Simulation summary

VSi2 (space group P6222, hexagonal), diffusion of interstitial F
functional: r2SCAN+rVV10 on rescaled r2SCAN geometries
remark: not checked against measurements; reaching this path from the most stable site may cost more
migration barrier for diffusion along [001] (without zero-point energy): 0.54 eV
migration barrier for diffusion along [001] (with zero-point energy from r2SCAN): 0.52 eV

NbSi2 (space group P6222), H migration by the interstitial mechanism
functional: r2SCAN
remark: not checked against measurements
migration barrier for diffusion along [001] (without zero-point energy): 0.44 eV
migration barrier for diffusion along [001] (with zero-point energy): 0.43 eV

TaN (space group P-62m, hexagonal), diffusion of interstitial He
functional: r2SCAN
remark: not checked against measurements
migration barrier for diffusion along [001] (without zero-point energy): 0.15 eV
migration barrier for diffusion along [001] (with zero-point energy): 0.19 eV

Re (space group P63/mmc, hexagonal), diffusion of interstitial O
functional: r2SCAN+rVV10 on rescaled r2SCAN geometries
remark: the same calculation in r2SCAN missed its lab check on diffusivities; reaching this path from the most stable site may cost more
migration barrier for diffusion along [001] (without zero-point energy): 1.23 eV
migration barrier for diffusion along [001] (with zero-point energy from r2SCAN): 1.20 eV

ZrSi2 (space group Cmcm, orthorhombic), diffusion of interstitial B, stable configuration: substitutional B on the Si sublattice plus the ejected Si atom
functional: PBEsol on rescaled r2SCAN geometries
remark: not checked against measurements; an unconverged hop may be higher
migration barrier for diffusion along [001] (without zero-point energy): 1.01 eV
migration barrier for diffusion along [001] (with zero-point energy from r2SCAN): 1.00 eV